Computed values

* Ba3ScFe2O9 (P-3m1): DFT (r2SCAN) cell length a 5.641 Å, lattice constant c 6.912 Å, D$_{calc}$ 6.213 g/cm3, average nearest-neighbor distance 2.100 Å
* Ti$_5$IrGa$_2$ (I4/mmm): DFT (r2SCAN) calculated E$_{gap}$ 0.0 eV
* Os$_2$Ni$_9$As (P4/mmm): DFT (LDA) mean density of states in a window of roughly ±0.4 eV centred on E$_F$ 1.504 states/eV per atom
* Pb4Cd2O4BrCl3 (P1), -1.5% biaxial strain in the (010) plane: DFT (LDA) calculated lowest direct bandgap 2.409 eV